Simulation summary

DFT (PBEsol) predicts that beta-gadolinium dihydride has an electron-phonon resistivity at 300 K of 22.0 uOhm cm.
DFT (PBEsol) predicts that GdZrSb (I4/mmm) has an electron-phonon resistivity at 300 K of 45.0 uOhm cm.